Simulation summary

low-density a-InGaZnO₄ (ρ = 5.53 g/cm³), In atom (neighbours O at 2.10, 2.12, 2.14, 2.22, 2.36 and 2.46 Å; nearest metal Zn at 3.07 Å; 3.0 Å from the defect) at an O vacancy (charge +2; the missing O was bonded to 2 In and 1 Ga; nearest metals In at 2.5 Å, Ga at 3.0 Å, In at 3.0 Å, Zn at 3.1 Å and In at 3.3 Å); LAK on r²SCAN geometries (remark: such values missed their lab check, which had only other elements; a learned potential made the glass); ¹¹⁵In C_Q: 284 MHz; quadrupolar asymmetry: 0.07